pre-reaction complex of the gas-phase reaction MoOF4 + C6H5OH → MoO(OC6H5)F3 + HF, singlet; second reactant: a molecular model of a phenolic hydroxyl; surface modeled: an oxidised carbon mask, or a resist by ωB97X-D3(BJ) => r_Mo–F (bond cleaved in the reaction) 1.86 Å, Mo-F Mayer bond order (bond broken by the reaction) 0.87, r_H–O (bond cleaved in the reaction) 0.97 Å, H-O Mayer bond order (bond broken by the reaction) 0.93, d(Mo–O) for the bond formed by the reaction 2.43 Å, Mayer bond order for the molybdenum–oxygen bond established in the course of the reaction 0.24
the reaction SiBr* + H* → HBr* + Si* on Si/Ti-terminated C54-TiSi2(131) (axes a < b < c) by rev-vdW-DF2 (remark: this method missed its lab check; a lower minimum lies just before the saddle; the saddle is mainly another motion than the bond's breaking; the top lies below the separated reactants or products) => activation energy relative to the separately adsorbed reactants 0.34 eV
borophosphosilicate glass (BPSG) with 3 B and 2 P atoms per 14 Si atoms (Si28B6P4O75 cell), reaction P=O + H2O → P(OH)-OH of one molecule with one P=O bond, one reaction site chosen for a low transition state: 1.45 Å double bond, attacked P 4-fold coordinated by O, doubly bonded O coordinated to 1 P by r2SCAN+rVV10 (remark: barely checked against measurements; the glass is a bond-switching model; other bonds change too; probably about 0.2 eV too low, to judge by coupled cluster on molecules; the highest of 2 saddles; includes the molecule's move from another atom, where it may react more easily; a higher saddle may lie on the way) => activation barrier ΔE‡ referenced to the molecule's most stable precursor state at the bond 0.66 eV
hydrogenated amorphous silicon carbide (SiC:H) with 42% H (modelled as Si40C44H60), one Kr atom, at one cell's bottleneck, centred 1.64 Å from the nearest atom of the undisturbed glass, closest contact Kr to H 2.08 Å by r2SCAN+rVV10 (remark: not checked against measurements; the glass is a bond-switching model) => permeation energy barrier ΔE_perm (top of the easiest pathway through the glass, with the free gas as zero) 1.94 eV, energy barrier for diffusion along the easiest path through the glass (highest point minus lowest-energy site) 1.72 eV, ZPE correction to the permeation barrier 0.02 eV